Computed values

tetragonal RuO2(100)/cubic BaF2(110) interface by r²SCAN+rVV10 → d_min (film–substrate) 2.10 angstrom, interface dipole Δ 3.27 eV
P3121 GeO2(10-10) on C2/c Ta2O5(100) by r²SCAN+rVV10 → ideal work of separation (W_sep) 2.66 J m⁻², d_min (film–substrate) 1.76 angstrom, interface dipole Δ -1.31 eV
P63/mmc Tl(0001) on P63mc AlN(0001)A by r²SCAN+rVV10 → d_min (film–substrate) 2.41 angstrom, interface dipole Δ 0.920 eV
hexagonal BeO(10-10)/cubic Mg3NF3(100) heterostructure by r²SCAN+rVV10 with HSE06 band edges → valence band offset (BeO relative to Mg3NF3) -1.35 eV, conduction band offset (BeO relative to Mg3NF3) 2.76 eV